DFT results

Q: What does DFT (PBEsol) give for ordered Sn0.5Ge0.5O2 in Cmmm (+4.5% [100] uniaxial strain, lateral dimensions fixed)?
A: The calculated lowest direct band-gap energy E_dir is 0.423 eV.

Task: estimate the DFT (PBE) result for zinc-blende aluminum arsenide (-1.6% equibiaxial strain in (110)).
Answer: calculated lowest direct band-gap energy E_dir 1.816 eV
When unstrained AlAs (F-43m) is measured, the smallest direct gap is 2.9 eV (300 K).